ZrN (space group Fm-3m), in shear on (110) along [001], other stresses relaxed by DFT (r2SCAN) → E_strain at shear strain γ = 1.4% 0.9 meV atom⁻¹, E_strain at shear strain γ = 3.5% 5.9 meV atom⁻¹, E_strain at shear strain γ = 7% 23.6 meV atom⁻¹, E_strain at shear strain γ = 10.5% 54.1 meV atom⁻¹, E_strain at shear strain γ = 14% 98.0 meV atom⁻¹, E_strain at shear strain γ = 17.5% 155.3 meV atom⁻¹
AlSb (space group F-43m), in shear on (111) along [1-10], other stresses relaxed by DFT (r2SCAN) → E_strain at shear strain γ = 21% 100.1 meV atom⁻¹, E_strain at shear strain γ = 24.5% 132.2 meV atom⁻¹, E_strain at shear strain γ = 28% 166.4 meV atom⁻¹, E_strain at shear strain γ = 31.5% 201.6 meV atom⁻¹, E_strain at shear strain γ = 35% 236.7 meV atom⁻¹
BaF2 (space group Fm-3m), fluorite-type structure, in tension along [110], other stresses relaxed by DFT (r2SCAN) (remark: past the first instability in r2SCAN) → elastic strain energy per atom under a tensile strain of 17.5% 101.9 meV atom⁻¹, elastic strain energy per atom under a tensile strain of 20% 126.8 meV atom⁻¹, elastic strain energy per atom under a tensile strain of 22.5% 152.5 meV atom⁻¹, elastic strain energy per atom under a tensile strain of 25% 178.5 meV atom⁻¹, elastic strain energy per atom under a tensile strain of 27.5% 204.6 meV atom⁻¹, elastic strain energy per atom under a tensile strain of 30% 230.4 meV atom⁻¹
AlTi (space group P4/mmm), L10 structure, in uniaxial strain normal to (001), lateral lattice held by DFT (r2SCAN) (remark: run without spin, though a magnetic state lies lower at the highest stress; past the first instability in r2SCAN) → elastic strain energy per atom under a tensile strain of 24% 384.7 meV atom⁻¹, elastic strain energy per atom under a tensile strain of 27% 465.9 meV atom⁻¹, elastic strain energy per atom under a tensile strain of 30% 550.4 meV atom⁻¹, elastic strain energy per atom under a tensile strain of 33% 636.8 meV atom⁻¹, elastic strain energy per atom under a tensile strain of 36% 724.1 meV atom⁻¹, elastic strain energy per atom under a tensile strain of 39% 811.2 meV atom⁻¹
CeO2 (space group Fm-3m), fluorite-type structure, in tension along [100], other stresses relaxed by DFT (r2SCAN) (remark: run without spin, though a magnetic state lies lower at the highest stress; past the first instability in r2SCAN) → elastic strain energy per atom under a tensile strain of 52.5% 2244.1 meV atom⁻¹, elastic strain energy per atom under a tensile strain of 55% 2397.0 meV atom⁻¹, elastic strain energy per atom under a tensile strain of 57.5% 2549.1 meV atom⁻¹
Si (space group P63/mmc), hexagonal-diamond structure, in shear on (0001) along [1-100], other stresses relaxed by DFT (r2SCAN) → E_strain at shear strain γ = 21% 141.9 meV atom⁻¹, E_strain at shear strain γ = 24.5% 186.4 meV atom⁻¹, E_strain at shear strain γ = 28% 232.5 meV atom⁻¹, E_strain at shear strain γ = 31.5% 278.3 meV atom⁻¹, E_strain at shear strain γ = 35% 321.8 meV atom⁻¹
CdS (space group P63mc), wurtzite structure, in shear on (0001) along [1-100], other stresses relaxed by DFT (r2SCAN) → E_strain at shear strain γ = 1.4% 0.2 meV atom⁻¹, E_strain at shear strain γ = 3.5% 1.4 meV atom⁻¹, E_strain at shear strain γ = 7% 5.7 meV atom⁻¹, E_strain at shear strain γ = 10.5% 12.7 meV atom⁻¹, E_strain at shear strain γ = 14% 22.2 meV atom⁻¹, E_strain at shear strain γ = 17.5% 33.9 meV atom⁻¹
TaLiO3 (space group R3c), LiNbO3-type structure, in biaxial tension in (0001), equal strains in the plane, free along its normal by DFT (r2SCAN) (remark: the structure may change to another form before the highest stress; past the first instability in r2SCAN) → stored elastic energy when biaxially strained by 12.8% 167.7 meV atom⁻¹, stored elastic energy when biaxially strained by 13% 173.1 meV atom⁻¹, stored elastic energy when biaxially strained by 13.2% 178.9 meV atom⁻¹, stored elastic energy when biaxially strained by 13.5% 184.7 meV atom⁻¹, stored elastic energy when biaxially strained by 13.8% 190.9 meV atom⁻¹, stored elastic energy when biaxially strained by 14% 197.0 meV atom⁻¹
MoSi2 (space group P6222), C40 structure, in shear on (0001) along [-12-10], other stresses relaxed by DFT (r2SCAN) (remark: treated as a metal, though r2SCAN gives it a small gap) → E_strain at shear strain γ = 24.5% 297.8 meV atom⁻¹
Pd2Si (space group P-62m), Fe2P-type structure, in tension along [0001], other stresses relaxed by DFT (r2SCAN) → elastic strain energy per atom under a tensile strain of 1% 0.3 meV atom⁻¹, elastic strain energy per atom under a tensile strain of 2.5% 2.0 meV atom⁻¹, elastic strain energy per atom under a tensile strain of 5% 8.1 meV atom⁻¹, elastic strain energy per atom under a tensile strain of 7.5% 17.9 meV atom⁻¹, elastic strain energy per atom under a tensile strain of 10% 32.4 meV atom⁻¹
CuI (space group F-43m), in shear on (111) along [11-2], other stresses relaxed by DFT (r2SCAN) → E_strain at shear strain γ = 42% 111.8 meV atom⁻¹, E_strain at shear strain γ = 45.5% 126.0 meV atom⁻¹, E_strain at shear strain γ = 46.4% 129.4 meV atom⁻¹, E_strain at shear strain γ = 47.2% 132.9 meV atom⁻¹, E_strain at shear strain γ = 48.1% 136.2 meV atom⁻¹
W (space group Im-3m), ordered substitutional alloy with Hf occupying 1/16 of the W sites, neutral W15Hf cell of symmetry Pm-3m, in tension along [100], other stresses relaxed by DFT (r2SCAN) → elastic strain energy per atom under a tensile strain of 1% 2.1 meV atom⁻¹, elastic strain energy per atom under a tensile strain of 2.5% 12.7 meV atom⁻¹, elastic strain energy per atom under a tensile strain of 5% 47.1 meV atom⁻¹, elastic strain energy per atom under a tensile strain of 7.5% 97.4 meV atom⁻¹, elastic strain energy per atom under a tensile strain of 10% 158.8 meV atom⁻¹, elastic strain energy per atom under a tensile strain of 12.5% 227.3 meV atom⁻¹
BAs (space group F-43m), in compression along [111], other stresses relaxed by DFT (r2SCAN) → deformation energy (23.1% compressive strain) 1012.2 meV atom⁻¹, deformation energy (23.6% compressive strain) 1057.9 meV atom⁻¹, deformation energy (24% compressive strain) 1094.7 meV atom⁻¹, deformation energy (24.5% compressive strain) 1139.4 meV atom⁻¹, deformation energy (25% compressive strain) 1183.5 meV atom⁻¹, deformation energy (26% compressive strain) 1266.0 meV atom⁻¹
RuSi (space group Pm-3m), in compression along [100], other stresses relaxed by DFT (r2SCAN) (remark: past the first instability in r2SCAN) → deformation energy (12% compressive strain) 363.0 meV atom⁻¹, deformation energy (14% compressive strain) 515.8 meV atom⁻¹, deformation energy (16% compressive strain) 690.0 meV atom⁻¹, deformation energy (17% compressive strain) 779.9 meV atom⁻¹, deformation energy (18% compressive strain) 869.0 meV atom⁻¹
AuAl2 (space group Fm-3m), fluorite-type structure, in shear on (001) along [110], other stresses relaxed by DFT (r2SCAN) → E_strain at shear strain γ = 1.4% 0.6 meV atom⁻¹, E_strain at shear strain γ = 3.5% 3.6 meV atom⁻¹, E_strain at shear strain γ = 7% 14.8 meV atom⁻¹, E_strain at shear strain γ = 10.5% 34.2 meV atom⁻¹
Ru (space group P63/mmc), ordered substitutional alloy with Ge occupying 1/16 of the Ru sites, neutral Ru15Ge cell of symmetry P-6m2, in tension along [0001], other stresses relaxed by DFT (r2SCAN) (remark: run without spin, though a magnetic state lies lower at the highest stress) → elastic strain energy per atom under a tensile strain of 1% 2.0 meV atom⁻¹, elastic strain energy per atom under a tensile strain of 2.5% 12.3 meV atom⁻¹, elastic strain energy per atom under a tensile strain of 5% 46.5 meV atom⁻¹, elastic strain energy per atom under a tensile strain of 7.5% 98.1 meV atom⁻¹, elastic strain energy per atom under a tensile strain of 8.8% 128.9 meV atom⁻¹, elastic strain energy per atom under a tensile strain of 10% 162.0 meV atom⁻¹